Simulation summary

The Si_B-V_N associate in h-BN (at the measured lattice, charge +1, spin 1/2, about C2 symmetry, nucleus: B with 2 N at 1.41 to 1.42 Å, with the most spin, mean of 2 alike) was studied in DFT-HSE06 (remark: in a test radical the isotropic part was over 25% off the all-electron value), where its boron-11 hyperfine tensor eigenvalue closest to zero equals 162 MHz, its ¹¹B principal hyperfine component A2 (intermediate in magnitude) equals 165 MHz, its principal ¹¹B hyperfine coupling constant with the largest absolute value equals 220 MHz and its core-polarization contribution to the ¹¹B isotropic hyperfine coupling constant equals -19.8 MHz.